Simulation summary

- LaInCu2O4 [P-3m1]: SevenNet-l3i5+D3(BJ) (machine-learned potential) G_Hill 21.42 GPa, Hill-averaged Young's modulus 60.29 GPa, elastic stiffness coefficient c11 129.1 GPa, elastic stiffness coefficient c12 73.34 GPa, elastic stiffness coefficient c13 92.42 GPa, elastic stiffness coefficient c33 272.4 GPa
- SrAl₂S₄ [I422, #97]: SG4 G_Hill 24.98 GPa, Hill-averaged Young's modulus 61.80 GPa, elastic stiffness coefficient c11 60.97 GPa, elastic stiffness coefficient c12 20.83 GPa, elastic stiffness coefficient c13 19.55 GPa
- Cd4In6O12Te [I-43m]: PBEsol G_Hill 15.74 GPa, Hill-averaged Young's modulus 44.16 GPa, elastic stiffness coefficient c11 91.32 GPa, elastic stiffness coefficient c12 67.27 GPa, elastic stiffness coefficient c44 18.86 GPa, highest zone-center phonon frequency of the computed cell 620.5 cm^-1
- SrYNO [P4/mmm, #123]: MACE-MPA-0 (machine-learned potential) G_Hill 82.93 GPa, Hill-averaged Young's modulus 198.9 GPa, elastic stiffness coefficient c11 257.5 GPa, elastic stiffness coefficient c12 69.73 GPa, elastic stiffness coefficient c13 44.35 GPa, elastic stiffness coefficient c33 180.3 GPa
- Cu₂GeS₃ [Cmc2₁, #36]: PBEsol G_Hill 36.48 GPa, Hill-averaged Young's modulus 95.82 GPa, Hill-averaged Poisson ratio 0.313, polycrystalline longitudinal sound velocity 5.419 km s⁻¹, speed of sound (shear waves, polycrystal) 2.825 km s⁻¹; vs lab value: Cu2GeS3 (high-temperature cubic, F-43m): longitudinal speed of sound 5.66 km/s (polycrystal, ultrasonic)
- InGaAl3Sb5 [R3m]: PBEsol G_Hill 27.44 GPa, Hill-averaged Young's modulus 69.75 GPa, elastic stiffness coefficient c11 91.52 GPa, elastic stiffness coefficient c12 32.08 GPa, elastic stiffness coefficient c13 27.53 GPa, elastic stiffness coefficient c33 99.17 GPa
- CaAgF₄ [I4/mcm, #140]: PET-MAD-S 1.6 (machine-learned potential) G_Hill 30.80 GPa, Hill-averaged Young's modulus 81.79 GPa, elastic stiffness coefficient c11 119.2 GPa, elastic stiffness coefficient c12 55.77 GPa, elastic stiffness coefficient c13 56.35 GPa, elastic stiffness coefficient c33 138.7 GPa
- Al₄BAs₃Sb₂ [R3m, #160]: PET-OMat-S (machine-learned potential) G_Hill 30.56 GPa, Hill-averaged Young's modulus 78.39 GPa, elastic stiffness coefficient c11 94.85 GPa, elastic stiffness coefficient c12 38.11 GPa, elastic stiffness coefficient c13 35.90 GPa, elastic stiffness coefficient c33 136.7 GPa
- Cd₇HgS₈ [P3m1, #156]: Stillinger-Weber (force field) G_Hill 39.11 GPa, Hill-averaged Young's modulus 96.93 GPa, elastic stiffness coefficient c11 116.4 GPa, elastic stiffness coefficient c12 36.56 GPa, elastic stiffness coefficient c13 32.62 GPa, elastic stiffness coefficient c33 121.2 GPa
- YAuInGa₄ [P4/mmm, #123]: SevenNet-0 (machine-learned potential) G_Hill 8.43 GPa, Hill-averaged Young's modulus 24.22 GPa, elastic stiffness coefficient c11 80.19 GPa, elastic stiffness coefficient c12 55.07 GPa, elastic stiffness coefficient c13 55.78 GPa, elastic stiffness coefficient c33 83.81 GPa
- Zn₃CdO₂S₂ [C2, #5]: MACE-MPA-0+D3(BJ) (machine-learned potential) G_Hill 26.71 GPa, Hill-averaged Young's modulus 72.99 GPa, highest zone-center phonon frequency of the computed cell 440.2 cm^-1, energy relative to the composition-weighted average of Cd₂OS and Zn₂OS in their I4̄2d forms -2.138 meV/atom, Hill-averaged Poisson ratio 0.366, polycrystalline longitudinal sound velocity 4.969 km s⁻¹
- MoNi [P2₁/m, #11]: EAM (force field) G_Hill 63.26 GPa, Hill-averaged Young's modulus 163.6 GPa, Hill-averaged Poisson ratio 0.293, polycrystalline longitudinal sound velocity 4.841 km s⁻¹, speed of sound (shear waves, polycrystal) 2.619 km s⁻¹, Debye temperature derived from elastic moduli 361.7 K